SrCaScCuO6 (F-43m) by SevenNet-0 (machine-learned potential) (remark: doubtful: the cell and its end members may not have kept one structure) → ΔH_mix relative to Sr2ScCuO6 (Fm-3m) and Ca2ScCuO6 (Fm-3m) 2.200 meV atom⁻¹